Relaxed structures from a DFT study of CH3N(CH3)NH adsorbed on Pt(111)

They can include metastable forms and reference structures, such as a clean host or a free molecule. Learned potentials proposed many of the starting structures, and made any amorphous part.

A slab (C2H7N2Pt76), relaxed in rev-vdW-DF2 with the first 38 atoms held:
87
Lattice="12.1874 0 0 -6.0937 10.5546 0 0 0 25" pbc="T T F"
Pt 0 0 6
Pt 4.811 0.555 6
Pt 9.622 1.111 6
Pt 2.245 1.667 6
Pt 7.056 2.222 6
Pt -0.321 2.777 6
Pt 4.49 3.333 6
Pt 9.301 3.889 6
Pt 1.924 4.444 6
Pt 6.735 5 6
Pt -0.641 5.555 6
Pt 4.169 6.111 6
Pt -3.207 6.666 6
Pt 1.604 7.222 6
Pt 6.414 7.777 6
Pt -0.962 8.333 6
Pt 3.849 8.888 6
Pt -3.528 9.444 6
Pt 1.283 9.999 6
Pt 3.207 0.37 8.283
Pt 8.018 0.926 8.283
Pt 0.641 1.481 8.283
Pt 5.452 2.037 8.283
Pt 10.263 2.592 8.283
Pt 2.886 3.148 8.283
Pt 7.697 3.703 8.283
Pt 0.321 4.259 8.283
Pt 5.132 4.814 8.283
Pt -2.245 5.37 8.283
Pt 2.566 5.925 8.283
Pt 7.377 6.481 8.283
Pt 0 7.036 8.283
Pt 4.811 7.592 8.283
Pt -2.566 8.147 8.283
Pt 2.245 8.703 8.283
Pt -5.132 9.258 8.283
Pt -0.321 9.814 8.283
Pt 4.49 10.369 8.283
Pt 1.607 0.184 10.532
Pt 6.419 0.735 10.531
Pt 11.219 1.299 10.532
Pt 3.846 1.856 10.531
Pt 8.657 2.399 10.533
Pt 1.294 2.97 10.539
Pt 6.092 3.506 10.534
Pt -1.28 4.074 10.537
Pt 8.35 5.184 10.53
Pt 0.968 5.737 10.53
Pt 5.78 6.29 10.54
Pt -1.607 6.855 10.533
Pt 0.641 8.523 10.535
Pt -1.936 9.618 10.534
Pt 3.553 4.669 10.611
Pt 3.224 7.407 10.564
Pt -4.212 7.955 10.61
Pt 5.448 9.063 10.567
Pt 2.908 10.153 10.605
Pt 0.016 0.039 12.785
Pt 4.801 0.547 12.828
Pt 2.253 1.669 12.837
Pt 7.059 2.215 12.847
Pt -0.306 2.799 12.835
Pt 9.323 3.898 12.841
Pt 1.916 4.435 12.847
Pt 6.792 4.933 12.798
Pt -0.626 5.56 12.833
Pt 1.582 7.222 12.786
Pt -0.968 8.34 12.843
Pt -3.51 9.456 12.848
Pt 9.619 1.199 12.859
Pt 4.501 3.27 12.85
Pt 4.191 6.012 12.892
Pt -3.14 6.641 12.852
Pt 6.512 7.739 12.888
Pt 3.732 9.053 12.894
Pt 1.21 10.036 12.86
N 5.13 7.173 14.357
N 4.306 8.28 14.845
H 2.611 7.032 15.096
H 5.987 9.549 15.091
H 5.519 6.648 15.157
C 3.19 7.763 15.678
C 5.123 9.202 15.676
H 2.547 8.609 15.949
H 4.496 10.06 15.949
H 3.6 7.288 16.586
H 5.464 8.674 16.583

A slab (C2H7N2Pt76), relaxed in rev-vdW-DF2 with the first 38 atoms held:
87
Lattice="12.1874 0 0 -6.0937 10.5546 0 0 0 25" pbc="T T F"
Pt 0 0 6
Pt 4.811 0.555 6
Pt 9.622 1.111 6
Pt 2.245 1.667 6
Pt 7.056 2.222 6
Pt -0.321 2.777 6
Pt 4.49 3.333 6
Pt 9.301 3.889 6
Pt 1.924 4.444 6
Pt 6.735 5 6
Pt -0.641 5.555 6
Pt 4.169 6.111 6
Pt -3.207 6.666 6
Pt 1.604 7.222 6
Pt 6.414 7.777 6
Pt -0.962 8.333 6
Pt 3.849 8.888 6
Pt -3.528 9.444 6
Pt 1.283 9.999 6
Pt 3.207 0.37 8.283
Pt 8.018 0.926 8.283
Pt 0.641 1.481 8.283
Pt 5.452 2.037 8.283
Pt 10.263 2.592 8.283
Pt 2.886 3.148 8.283
Pt 7.697 3.703 8.283
Pt 0.321 4.259 8.283
Pt 5.132 4.814 8.283
Pt -2.245 5.37 8.283
Pt 2.566 5.925 8.283
Pt 7.377 6.481 8.283
Pt 0 7.036 8.283
Pt 4.811 7.592 8.283
Pt -2.566 8.147 8.283
Pt 2.245 8.703 8.283
Pt -5.132 9.258 8.283
Pt -0.321 9.814 8.283
Pt 4.49 10.369 8.283
Pt 1.607 0.162 10.538
Pt 6.421 0.734 10.534
Pt 11.229 1.288 10.541
Pt 3.848 1.837 10.539
Pt 1.284 2.955 10.534
Pt 6.094 3.502 10.529
Pt 3.532 4.621 10.539
Pt 0.976 5.739 10.52
Pt 5.771 6.296 10.527
Pt 3.213 7.41 10.537
Pt 0.647 8.514 10.539
Pt 5.463 9.067 10.536
Pt -1.924 9.618 10.542
Pt 2.892 10.194 10.54
Pt 8.679 2.437 10.601
Pt -1.29 4.069 10.564
Pt 8.347 5.179 10.556
Pt -1.61 6.846 10.563
Pt -4.143 7.916 10.611
Pt 4.814 0.547 12.837
Pt 2.254 1.659 12.835
Pt 7.04 2.197 12.83
Pt -0.295 2.757 12.822
Pt 4.477 3.321 12.831
Pt 1.939 4.435 12.834
Pt 6.677 4.992 12.778
Pt -0.568 5.56 12.785
Pt 4.159 6.115 12.832
Pt 1.624 7.227 12.837
Pt 6.394 7.785 12.837
Pt -0.942 8.344 12.829
Pt 3.851 8.891 12.836
Pt -3.523 9.455 12.844
Pt 1.298 9.999 12.838
Pt -6.086 10.55 12.839
Pt 9.634 1.098 12.853
Pt 9.29 3.881 12.96
Pt -3.214 6.65 12.976
N -2.908 6.047 14.909
N 9.254 4.609 15.02
H -1.932 6.318 15.11
H 7.144 4.692 15.182
H -0.845 4.393 15.293
H 7.886 3.128 15.665
C 7.99 4.22 15.705
C -1.775 4.111 15.808
H 10.353 3.018 15.868
H 8.029 4.582 16.744
H -1.814 4.554 16.817
